gas-phase reaction SnMe3Et → SnMe2Et + Me by r2SCAN-D4//PBE0-D3(BJ) → bond dissociation energy at 298 K (as an enthalpy) 264.2 kJ/mol
gas-phase reaction SnF2Cl2 → SnF2Cl + Cl by ωB97M(2)//PBE0-D3(BJ) → bond dissociation energy at 298 K (as an enthalpy) 352.2 kJ/mol
gas-phase reaction WBr5 → WBr4 + Br by CCSD(T)//PBE0-D3(BJ) (remark: spin-orbit coupling is treated only roughly) → bond dissociation energy at 298 K (as an enthalpy) 193.2 kJ/mol
gas-phase reaction InCl2(NMe2) → InCl2 + NMe2 by r2SCAN-D4//PBE0-D3(BJ) (remark: not checked against measurements) → bond dissociation energy at 298 K (as an enthalpy) 202.9 kJ/mol
gas-phase reaction Sn(tfac)2 → Sn(tfac) + tfac, tfac: trifluoroacetylacetonato by ωB97M-V//PBE0-D3(BJ) (remark: not checked against measurements) → bond dissociation energy at 298 K (as an enthalpy) 372.1 kJ/mol, Gibbs energy change on reaction at 298 K and 1 bar 304 kJ/mol, Gibbs energy change on reaction at 500 K and 1 bar 257 kJ/mol, Gibbs energy change on reaction at 700 K and 1 bar 209 kJ/mol
gas-phase reaction IrBr4 → IrBr3 + Br by ωB97M(2)//PBE0-D3(BJ) (remark: not checked against measurements; a ground state's spin is unsure) → bond dissociation energy at 298 K (as an enthalpy) 188.4 kJ/mol
gas-phase reaction Hf(NMe2)(OH)3 → Hf(NMe2)(OH)2 + OH by ωB97M(2)//PBE0-D3(BJ) (remark: not checked against measurements) → bond dissociation energy at 298 K (as an enthalpy) 536.4 kJ/mol
gas-phase reaction SiF2(OH)2 → SiF(OH)2 + F by r2SCAN-D4//PBE0-D3(BJ) → bond dissociation energy at 298 K (as an enthalpy) 665.2 kJ/mol
gas-phase reaction AsH2(vinyl) → AsH2 + vinyl by PBE0-D3(BJ) (remark: not checked against measurements) → bond dissociation energy at 298 K (as an enthalpy) 293.9 kJ/mol, entropy change of the reaction at 298 K and 1 bar 165 J/(mol K)
gas-phase reaction SnMe3(SH) → SnMe3 + SH by ωB97M(2)//PBE0-D3(BJ) (remark: not checked against measurements) → bond dissociation energy at 298 K (as an enthalpy) 328.3 kJ/mol
gas-phase reaction TaF2Cl3 → TaF2Cl2 + Cl by PBE0-D3(BJ) → bond dissociation energy at 298 K (as an enthalpy) 386.6 kJ/mol, entropy change of the reaction at 298 K and 1 bar 152 J/(mol K)
gas-phase reaction BF3(OMe2) → BF3 + Me2O by ωB97M(2)//PBE0-D3(BJ) (remark: this method missed its lab check) → bond dissociation energy at 298 K (as an enthalpy) 59.7 kJ/mol
gas-phase reaction Ti(MeCp)Me3 → Ti(MeCp)Me2 + Me by ωB97M-V//PBE0-D3(BJ) → bond dissociation energy at 298 K (as an enthalpy) 228.0 kJ/mol, Gibbs energy change on reaction at 298 K and 1 bar 176 kJ/mol, Gibbs energy change on reaction at 500 K and 1 bar 141 kJ/mol, Gibbs energy change on reaction at 700 K and 1 bar 108 kJ/mol
the gas-phase reaction ZrCl4(thf) → ZrCl4 + THF, thf: tetrahydrofuran by PBE0-D3(BJ) (remark: not checked against measurements) → bond dissociation energy at 298 K (as an enthalpy) 82.5 kJ/mol, entropy change of the reaction at 298 K and 1 bar 157 J/(mol K)
gas-phase reaction GaEt3(AsH3) → GaEt3 + AsH3 by ωB97M(2)//PBE0-D3(BJ) (remark: this method missed its lab check) → bond dissociation energy at 298 K (as an enthalpy) 28.1 kJ/mol
gas-phase reaction SiH3(OH) → SiH2(OH) + H by ωB97M(2)//PBE0-D3(BJ) → bond dissociation energy at 298 K (as an enthalpy) 389.2 kJ/mol